Simulation summary

Formula & Case & Theory & Remark & Result \\
\hline
α-cristobalite SiO$_{2}$(101) with mixed OSiMe3/OH termination (2.4 and 2.4 nm⁻², respectively) & etch step (*O)Si(CH3)3 + HF(g) + NH3(g) → *OH + NH3(g) + SiF(CH3)3(g) (HF breaking the last Si-O back bond, with NH3 as the proton's relay), 1.63 nm² cell & transition-state theory on RPBE//r2SCAN+rVV10 & r2SCAN+rVV10 missed its lab check on barriers & log10 of the rate coefficient in s⁻¹ for crossing the activation barrier from the adsorbed state, 25 °C -9.1; log10 of the rate coefficient in s⁻¹ for crossing the activation barrier from the adsorbed state, 250 °C 0.1; log10 of the rate coefficient in s⁻¹ for crossing the activation barrier from the adsorbed state, 600 °C 5.0 \\
hydroxylated α-Al$_{2}$O$_{3}$(0001) surface with 15.3 nm⁻² of bridging OH & reaction O-H* + (O)2SiH2* → (O)3SiH* + H2 (later ligand exchange; following O-H* + SiH2Cl2 → O-SiH2Cl* + HCl and then O-H* + O-SiH2Cl* → (O)2SiH2* + HCl; the grafted Si is bonded to two O of the surface), 1.37 nm² cell & transition-state theory on rev-vdW-DF2//r2SCAN+rVV10 & r2SCAN+rVV10 missed its lab check on barriers & log₁₀ k at 100 °C (barrier crossing, k in s⁻¹) -2.3; log₁₀ k at 200 °C (barrier crossing, k in s⁻¹) 0.8; log₁₀ k at 300 °C (barrier crossing, k in s⁻¹) 2.9; log₁₀ k at 400 °C (barrier crossing, k in s⁻¹) 4.3 \\
bare Si0.5Ge0.5(100), with buckled dimers (p(2×2)) & etch step (*Ge)(*GeCl)(*Si)SiCl → (*Ge)(*Si)SiCl2 + *Ge (Cl moving from its neighbour; once the site has reacted with 1 Cl2), 1.22 nm² cell & transition-state theory on r2SCAN+rVV10 & this method missed its lab check on barriers; one random arrangement of the alloy & log₁₀ k at 25 °C (barrier crossing, k in s⁻¹) -8.4; log₁₀ k at 250 °C (barrier crossing, k in s⁻¹) 0.8; log₁₀ k at 600 °C (barrier crossing, k in s⁻¹) 5.6 \\
amorphous Si$_{2}$N$_{2}$O with surface concentrations [NH$_{2}$] = 1.7 nm⁻², [OH] = 3.4 nm⁻² and [NH] = 3.4 nm⁻² & etch step (*NH)(*O)SiF2 + H2O(g) → (*NH)SiF2(OH) + *OH (H2O breaking the Si-O back bond; once the site has reacted with 1 HF), at the Si that starts bonded to F at 1.58, F at 1.60, O at 1.62 and N at 1.68 Å, whose 1.62 Å bond breaks, 1.18 nm² cell & transition-state theory on r2SCAN+rVV10 & this method missed its lab check on barriers; a higher saddle may lie on the way; its edge-sharing tetrahedra may be unusually reactive; one patch of a glass that a learned potential made; one site of one small amorphous model; the surface is metastable, as it has a lower form & log₁₀[k(25 °C)/s⁻¹] for reaction from the adsorbed complex -15.8; log₁₀[k(250 °C)/s⁻¹] for reaction from the adsorbed complex -3.9; log₁₀[k(600 °C)/s⁻¹] for reaction from the adsorbed complex 2.4 \\
bare Ir(111) & reaction F* + SiMe3* → SiMe3F (ligand's removal by a reducing agent's fragment; following SiMe3F → SiMe3* + F*; the grafted Si is bonded to one Ir of the surface), 1.02 nm² cell & transition-state theory on RPBE//r2SCAN+rVV10 & not checked against measurements & log10 k (k in s⁻¹) at 100 °C 4.0; log10 k (k in s⁻¹) at 200 °C 5.9; log10 k (k in s⁻¹) at 300 °C 7.1; log10 k (k in s⁻¹) at 400 °C 8.0 \\
clean InAs(001) with the β2(2×4) reconstruction & reaction PH2C(CH3)3(g) → PHC(CH3)3* + H* (dissociative adsorption) at the two atoms of one dimer (bare As and bare As), the dimer is a top one, 2.96 nm² cell & transition-state theory on HSE06-D3(BJ)//r2SCAN+rVV10 & r2SCAN+rVV10 missed its lab check on barriers; the adsorbed state is at another site & lg(k/s⁻¹), adsorbed state → TS, at 400 °C -0.3; lg(k/s⁻¹), adsorbed state → TS, at 550 °C 2.2; lg(k/s⁻¹), adsorbed state → TS, at 700 °C 3.9 \\
Si(100)-2×1 with each dimer capped by one NH$_{2}$ and one H and all NH$_{2}$ aligned along one side of the row & etch step (*Si)2(*SiH)Si(NH2) + HBr(g) → (*Si)2SiBr(NH2) + *SiH2 (HBr breaking the Si-Si dimer bond), 1.18 nm² cell & transition-state theory on rev-vdW-DF2//r2SCAN+rVV10 & r2SCAN+rVV10 missed its lab check on barriers; a higher saddle may lie on the way; a proton is already shared or passed in the adsorbed state & log₁₀[k(25 °C)/s⁻¹] for reaction from the adsorbed complex -6.1; log₁₀[k(250 °C)/s⁻¹] for reaction from the adsorbed complex 2.4; log₁₀[k(600 °C)/s⁻¹] for reaction from the adsorbed complex 7.1 \\
hydroxylated monoclinic HfO2(001), with 7.6 bridging OH per nm² & reaction O-H* + O-SiH2(NEt2)* → (O)2SiH2* + HNEt2 (later ligand exchange; following O-H* + SiH2(NEt2)2 → O-SiH2(NEt2)* + HNEt2; the grafted Si is bonded to one O of the surface), 1.06 nm² cell & transition-state theory on RPBE//r2SCAN+rVV10 & r2SCAN+rVV10 missed its lab check on barriers & log₁₀ k at 100 °C (barrier crossing, k in s⁻¹) 2.4; log₁₀ k at 200 °C (barrier crossing, k in s⁻¹) 4.6; log₁₀ k at 300 °C (barrier crossing, k in s⁻¹) 6.0; log₁₀ k at 400 °C (barrier crossing, k in s⁻¹) 6.9 \\
SnF$_{4}$ (001) surface & ligand transfer F* + Ga(CH3)3 → CH3* + GaF(CH3)2, which hands CH3 to a top Sn atom (originally bonded to 6 F), 1.65 nm² cell & transition-state theory on HSE06-D3(BJ)//r2SCAN+rVV10 & r2SCAN+rVV10 missed its lab check on barriers; its electronic state is in doubt & log10 of the rate coefficient in s⁻¹ for crossing the activation barrier from the adsorbed state, 150 °C 5.6; log10 of the rate coefficient in s⁻¹ for crossing the activation barrier from the adsorbed state, 250 °C 6.7; log10 of the rate coefficient in s⁻¹ for crossing the activation barrier from the adsorbed state, 350 °C 7.4 \\
clean Si(001)-2×1, strained by −3.0% in its plane & reaction Bi (adatom) + Si (top layer) → Bi (top layer) + Si (adatom) (an adatom's exchange into the top layer), 2.22 nm² cell & transition-state theory on r2SCAN+rVV10 & not checked against measurements & log10 k (k in s⁻¹) at 400 °C 3.3; log10 k (k in s⁻¹) at 600 °C 5.6; log10 k (k in s⁻¹) at 800 °C 7.0; log10 k (k in s⁻¹) at 1000 °C 8.0 \\
β-Si3N4(0001) with 6.0 NH2 and 6.0 NH per nm² & reaction Al-N-H* + TaCl5 → Al-N-TaCl4* + HCl (next cycle's ligand exchange; following N-H* + AlMe3 → N-AlMe2* + CH4 and then N-AlMe2* + NH3 → N-AlMe(NH2)* + CH4 and then N-AlMe(NH2)* + NH3 → N-Al(NH2)2* + CH4; the grafted Al is bonded to one N and two NH2 of the surface), 1.50 nm² cell & transition-state theory on RPBE//r2SCAN+rVV10 & r2SCAN+rVV10 missed its lab check on barriers; a higher saddle may lie on the way; other bonds change too; this method's largest rise lies between other states & log10(k$_{f}$/s⁻¹) at 100 °C starting from the adsorbed pre-reaction complex 0.0; log10(k$_{f}$/s⁻¹) at 200 °C starting from the adsorbed pre-reaction complex 2.9; log10(k$_{f}$/s⁻¹) at 300 °C starting from the adsorbed pre-reaction complex 4.8; log10(k$_{f}$/s⁻¹) at 400 °C starting from the adsorbed pre-reaction complex 6.2 \\
germanium (100) surface in the 2×1 reconstruction with one bromine atom at each end of every dimer & etch step (*Ge)2GeBr2 → the surface without it + GeBr2(g) (GeBr2 leaving; once the site has reacted with 1 Br2), 1.28 nm² cell & transition-state theory on RPBE//r2SCAN+rVV10 & r2SCAN+rVV10 missed its lab check on barriers; a lower path may exist; includes the strain of a crowded layer; one ligand starts as a bridge to another atom; other bonds change too & log₁₀ k at 25 °C (barrier crossing, k in s⁻¹) 5.7; log₁₀ k at 250 °C (barrier crossing, k in s⁻¹) 8.8; log₁₀ k at 600 °C (barrier crossing, k in s⁻¹) 10.4 \\
bare AlN(10$\bar{1}$0) surface & reaction GaCl3(g) → GaCl2* + Cl* (dissociative adsorption; GaCl2 goes to the N atom and Cl to the Al atom) at two top atoms that face each other across a trough (bare Al and bare N), 1.23 nm² cell & transition-state theory on RPBE//r2SCAN+rVV10 & r2SCAN+rVV10 missed its lab check on barriers; other bonds change too & lg(k/s⁻¹), adsorbed state → TS, at 1100 °C 12.3; lg(k/s⁻¹), adsorbed state → TS, at 1350 °C 12.4; lg(k/s⁻¹), adsorbed state → TS, at 1600 °C 12.5 \\
H-covered InN(000$\bar{1}$) surface & reaction AlCH3(g) + H* → AlH(CH3)* (insertion in a surface bond) at a surface N atom, H on three top atoms in four, 1.30 nm² cell & transition-state theory on r2SCAN+rVV10 & not checked against measurements & lg(k/s⁻¹), adsorbed state → TS, at 400 °C -0.4; lg(k/s⁻¹), adsorbed state → TS, at 550 °C 1.9; lg(k/s⁻¹), adsorbed state → TS, at 700 °C 3.5 \\
fluorinated bixbyite In$_{2}$O$_{3}$(111), F areal density 3.4 × 10¹⁴ cm⁻² & ligand transfer F* + SiCl3(CH3) → Cl* + SiFCl2(CH3), which hands Cl to a top In atom (originally bonded to 3 O and 3 F), 1.78 nm² cell & transition-state theory on r2SCAN+rVV10 & this method missed its lab check on barriers; the reagent may bind far more strongly at the surface's O & log10 of the rate coefficient in s⁻¹ for crossing the activation barrier from the adsorbed state, 150 °C 2.0; log10 of the rate coefficient in s⁻¹ for crossing the activation barrier from the adsorbed state, 250 °C 3.8; log10 of the rate coefficient in s⁻¹ for crossing the activation barrier from the adsorbed state, 350 °C 5.0 \\
clean AlAs(001) with the c(4×4)β reconstruction & reaction Ga(C2H5)3(g) → Ga(C2H5)2* + C2H5* (dissociative adsorption) at the two atoms of one dimer (bare As and bare As), the dimer is the middle one of its block, 1.28 nm² cell & transition-state theory on r2SCAN+rVV10 & this method missed its lab check on barriers & lg(k/s⁻¹), adsorbed state → TS, at 400 °C 3.2; lg(k/s⁻¹), adsorbed state → TS, at 550 °C 4.9; lg(k/s⁻¹), adsorbed state → TS, at 700 °C 6.0 \\